Calculated properties

| Formula | Symmetry | Method | Real part of the dielectric function at 633 nm | Imaginary permittivity ε″ at 633 nm |
|---|---|---|---|---|
| BiCrS$_2$ | R$\bar{3}$m | DFT (r2SCAN) | 9.8 | 10 |
| TiAs2 | C2/m | DFT (r2SCAN) | 6.2 | 20 |
| SrGa$_2$Si$_2$ | P$\bar{3}$m1 | DFT (r2SCAN) | 12 | 16 |
| La$_2$Rh$_3$AuSb$_4$ | P$\bar{4}$m2 | DFT (r2SCAN) | 3.6 | 13 |